Q: What does DFT-HSE06 give for Sr₂ZrTiO₆ in P4/mmm, #123?
A: The calculated least direct gap is 3.72 eV.

Q: What does DFT-r2SCAN give for NaAgBr₂ in Pmmn, #59?
A: The volume is 30 Å³ per atom.

Q: What does DFT-PBEsol give for CsCl-type CaPd?
A: The phonon-limited resistivity at 300 K along the best direction is 7.67 μΩ cm, the ratio of the highest to the lowest resistivity by direction is 1.00, the phonon-limited resistivity at 77 K by Ziman's formula is 1.63 μΩ cm, the rise of the phonon-limited resistivity with temperature at 300 K is 0.34 % per K, the Drude lifetime of the electrons at 300 K is 28.2 fs and the plasma energy in PBEsol is 4.75 eV.

Task: estimate the DFT-r2SCAN result for WReAl in P4/mmm.
Answer: formation energy -0.3 eV per atom

Q: What does a learned potential, which relaxed it where DFT didn't give for CaBe₂N₂ in I4/mmm, #139?
A: The volume, as a learned potential alone relaxes it is 8.86 Å³ per atom, the formation energy, as a learned potential alone relaxes it is -1.217 eV per atom and the energy above rivals, as a learned potential alone relaxes it is 18 meV per atom.

Task: estimate the DFT-r2SCAN result for LuCoC₂ in Amm2, #38.
Answer: volume 11 Å³ per atom

Task: estimate the r2SCAN+rVV10 result for CaBeSiO₄ in I4̄, #82.
Answer: magnetic moment 0.0 μB per atom

Task: estimate the DFT-PBEsol result for SrCu in P6₃/mmc, #194 (compare: elements).
Answer: volume in PBEsol 29.90 Å³ per atom and formation energy in PBEsol -0.065 eV per atom

Q: What does DFT-r2SCAN give for ThPd₃ in Pm3̄m, #221?
A: The magnetic moment is 0.0 μB per atom.

Q: What does r2SCAN+rVV10 give for RbTlSb₂Te₄ in C2, #5?
A: The calculated least direct gap is 0.65 eV.

Task: estimate the DFT-r2SCAN result for rhabdophane-type samarium phosphate.
Answer: lattice thermal conductivity in its best direction at 300 K by the Boltzmann equation in r2SCAN 5.95 W/(m K), free path beyond which half of the heat is carried at 300 K by the Boltzmann equation in r2SCAN 27.2 nm, mean lattice thermal conductivity with one isotope of each element at 300 K by the Boltzmann equation in r2SCAN 4.25 W/(m K) and share of the heat-carrying phonons' scattering that is by four-phonon collisions at 300 K by the Boltzmann equation in r2SCAN 7 %

Task: estimate the r2SCAN+rVV10 result for Nb2VRu3 in Pmma.
Answer: volume 15 Å³ per atom

Q: What does DFT-PBEsol give for CaZn₂ in P6/mmm, #191?
A: The calculated band gap is 0.0 eV.

Q: What does DFT-HSE06 give for Tb₆MgO₆Cl₈ in P4̄m2, #115 (remark: 4f levels left out)?
A: The calculated least direct gap is 5.85 eV.

Q: What does a calculation of effective masses (r2SCAN on HSE06+D3's structure, without spin-orbit coupling) give for BaCuScTe₃ in Cmcm, #63?
A: The hole mass in the lightest direction is 0.18 mₑ, the hole mass in the heaviest direction is 0.69 mₑ, the holes' distance to the next band at their edge is 0.13 eV, the electrons' least distance to the next band, among the states near their edge is 0.26 eV, the holes' least distance to the next band, among the states near their edge is 0.07 eV and the mean mass of the heavier carrier in r2SCAN is 0.59 mₑ.

Q: What does DFT-r2SCAN give for TiVAl in I4mm, #107 (treated as non-magnetic)?
A: The density is 4.57 g/cm³, the cohesive energy is 4.50 eV/atom and the states at Fermi level is 1.51 per eV per atom.